{"formula": "TlMn4Ni3O12", "sg": "Im-3", "xc": "PBE+U", "largest spin moment on one atom [μB]": 3.480}
{"formula": "trigonal Ga2AlBAs4", "sg": "P3m1", "xc": "PBEsol", "density [g/cm³]": 4.842, "mean distance to the nearest neighbour [Å]": 2.310, "lattice constant a [Å]": 3.837, "lattice constant c [Å]": 12.83, "mean distance from the As site to its first shell of neighbours [Å]": 2.363}
{"formula": "rhombohedral AgMg", "sg": "R-3m", "xc": "WC", "remark": "doubtful", "mean Fermi velocity [10⁵ m/s]": 11.19}
{"formula": "tetragonal CdSn4S2Te3", "sg": "I4mm", "case": "P = 1 GPa", "xc": "PET-OMAD-S (machine-learned potential)", "volume [Å³ per atom]": 26.8}
{"formula": "tetragonal SrCaTa2O6", "sg": "I-42m", "xc": "PBEsol", "density of states within about 0.2 eV of the Fermi level [states/eV per atom]": 0.260}
{"formula": "B2Te5", "sg": "I4/m", "xc": "PW91", "remark": "doubtful", "mean electron mass [electron masses]": 0.41}
{"formula": "rhombohedral PbZnS2", "sg": "R-3m", "case": "P = 6 GPa", "xc": "PBEsol", "volume [Å³ per atom]": 19.4}
{"formula": "orthorhombic Pt5NiSi3", "sg": "Amm2", "case": "-3% biaxial strain parallel to (001)", "xc": "r²SCAN", "computed band gap [eV]": 0.00}